First-principles data

Within DFT-HSE06, CsLaZnTe₃ (Cmcm, #63) is found to have a theoretical least direct gap of 2.32 eV, a theoretical band gap with spin-orbit coupling of 2.07 eV, a density of 4.97 g/cm³ and an energy above competing phases of -5 meV/atom. As measured, CsLaZnTe3 (Cmcm) has a band gap of 2.12 eV (orthorhombic, approximate) and a density of 5.248 g/cm³ (orthorhombic, 153 K, calculated from X-ray cell).